DFT results

amorphous oxide of In and Zn in the atomic ratio 1:5, O atom (bonded to 4 Zn; 3.04 Å from the defect) at an O vacancy (charge +2; the missing O was bonded to 1 In and 3 Zn; nearest metals Zn at 2.2 Å, In at 2.3 Å, Zn at 2.3 Å, Zn at 2.5 Å and Zn at 3.3 Å) | r2SCAN (remark: such values missed their lab check; a learned potential made the glass) | electric quadrupole coupling constant C_Q of the O-17 nucleus: 2.39 MHz | electric field gradient asymmetry parameter: 0.81
α-SnO in P4/nmm, K$_{\mathrm{Sn}}$, in the q = -1 charge state | r2SCAN (remark: such values missed their lab check, which had only other elements) | initial-state Sn 3d core-level shift (CLS) in binding energy vs. pristine bulk, mean over 4 atoms 3.6 Å from the defect centre: -0.07 eV | initial-state Sn 3d core-level shift (CLS) in binding energy vs. pristine bulk, mean over 4 atoms 3.7 Å from the defect centre: -0.38 eV | initial-state Sn 3d core-level shift (CLS) in binding energy vs. pristine bulk, mean over 3 atoms 3.8 Å from the defect centre: -0.36 eV
B1 MgO, Sc$_{\mathrm{Mg}}$-H$_{\mathrm{i}}$ complex, charge +1, spin 1/2, about C3v symmetry, nucleus: H with 4 O at 1.74 to 1.98 Å, 3 Mg at 1.88 Å and 1 Sc at 1.93 Å, part of the defect and with the most spin | PBEsol on HSE06 geometries (remark: this charge is never the stable one) | ¹H isotropic hyperfine coupling constant: 902 MHz | axial component b of the ¹H hyperfine tensor (with A∥ = a + 2b): 3.28 MHz | N↑ − N↓ in the atom's Voronoi cell: 0.404 electrons
amorphous oxide of Ga and Zn in the atomic ratio 1:2, O atom (bonded to 2 Ga and 2 Zn at 1.87 to 2.10 Å), quenched, defect-free, sample ID 7 | LAK on r2SCAN geometries (remark: such values missed their lab check; a learned potential made the glass) | electric quadrupole coupling constant C_Q of the O-17 nucleus: -2.52 MHz
monoclinic ZrO$_2$ in P2$_1$/c, Al$_{\mathrm{Zr}}$-Cl$_{\mathrm{O}}$ complex, charge +1, spin 1/2, on the O site with 3 Zr at a mean 2.09 Å, about C1 symmetry, nucleus: O with 3 Zr at 2.06 to 2.15 Å, 2.73 Å from the atom with the most spin | HSE06 (remark: this charge is never the stable one) | oxygen-17 hyperfine interaction tensor eigenvalue closest to zero: 0.77 MHz | oxygen-17 hyperfine interaction tensor eigenvalue with the middle absolute value: 0.90 MHz | ¹⁷O HFC principal value A$_{ii}$ (greatest in magnitude): -10.3 MHz | core-polarisation term of the isotropic ¹⁷O HFCC: 2.83 MHz
hydroxylated monoclinic HfO2(-111), with 2.3 terminal OH and 2.3 bridging OH per nm², band of the symmetric Mo-F stretch of F bonded to Mo (one mode per cell) at the reacting site after the step O-MoF5* + H2O → O-MoF4(OH)* + HF (earlier: MoF6 binds at O-H and loses F as HF), 1.3 nm² cell | PBEsol (remark: not checked against measurements; other bonds also changed, which the equation doesn't show; the product may have lower forms) | out-of-plane IR intensity per cell: 76 km/mol
a shorted capacitor of tetragonal (P4mm) BaTiO3 (001) between Pt(001) electrodes, 17 cation planes thick, ending in BaO, fcc Pt strained to fit the film, abrupt single-domain model, with Sr in place of all the outermost cations at its top interface, polarized away from the top interface, planes counted from the interface that the polarization points away from | r2SCAN+rVV10 (remark: not checked against measurements) | layer-projected DOS at the Fermi energy, cation layer 13: 1.5e-06 per eV per cation | layer-projected DOS at the Fermi energy, cation layer 14: 0.00038 per eV per cation | layer-projected DOS at the Fermi energy, cation layer 15: 0.00013 per eV per cation | layer-projected DOS at the Fermi energy, cation layer 16: 0.0064 per eV per cation | layer-projected DOS at the Fermi energy, cation layer 17: 0.018 per eV per cation
ligand dissociation step on Ir(100) (SiH$_2$OC(CF$_3$)(CHC(CF$_3$)(O))* → hfac* + SiH$_2$*), hfac: hexafluoroacetylacetonate | rev-vdW-DF2 (remark: not checked against measurements) | surface reaction energy ΔE, each adsorbate in its own cell: -0.18 eV